r²SCAN+rVV10 gives initially bare 4H-SiC(11-20) after adsorption of 14.9 HCl per nm² (1.07 nm² slab cell) (remark: a rebuilt layer, which a real surface needn't reach; from a provisional projection) an initial-state average ICOHP of the back bonds to Si left unbroken, for surface C that gains 1 added H neighbors of -7.80 eV and a final-state average ICOHP of the unbroken back bonds to Si of surface C atoms having 1 added H neighbours of -7.30 eV.